Within DFT (r2SCAN), the orthorhombic strontium platinum hydride Sr2PtH6(110) surface (space group Cmce, No. 64) (10.3 Å thick film) is found to have a VBM depth below vacuum of 4.0 eV.

A (10-10) slab of rhombohedral Li4BaBi2 intermetallic (space group R-3m, No. 166) (7.0 Å thick film) was studied in DFT (r2SCAN) (remark: doubtful: the cells may differ in a second way, such as a distortion that only some of them made, so their differences needn't come from the stated change), where its VBM depth below vacuum equals 2.9 eV.

Within hybrid DFT (HSE06), the (001) surface of RbAgS3 (space group C2/c) (7.0 Å film) is found to have a VBM depth below vacuum of 4.9 eV.

the orthorhombic cesium sodium hydride CsNa2H3(010) surface (space group Immm, No. 71) (9.5 Å thick film) was studied in HSEsol, where its VBM depth below vacuum equals 4.5 eV.

Within hybrid DFT (HSE06), a (11-20) slab of potassium copper chloride KCuCl2 (thickness ≈ 10 Å, indices referred to the ordered cell, Na substituted for the outermost K) is found to have a VBM depth below vacuum of 6.8 eV.

Within HISS, the (110) surface of Pb3Sn2SeTe4 (space group I4/mmm) (12.6 Å film) is found to have a VBM depth below vacuum of 4.5 eV.

Within HLE17, the (010) surface of MgBe2S3 (space group Cc) (10.9 Å film) is found to have a VBM depth below vacuum of 7.6 eV.

the monoclinic barium silver bismuth sulfide BaAgBiS3(010) surface (space group P21/m, No. 11) (8.2 Å thick film) was studied in optB88-vdW, where its VBM depth below vacuum equals 4.9 eV.